Task: estimate the PBEsol on r2SCAN geometries result for a Si_O center in tetragonal iridium dioxide [P4₂/mnm] (rich limits set by the pure elements or spontaneous vacancies, ignoring other compounds) (remark: not checked against measurements).
Answer: solution energy of Si under Ir-rich conditions, relative to bulk Si 2.18 eV and solution energy of Si under O-rich conditions, relative to bulk Si 3.51 eV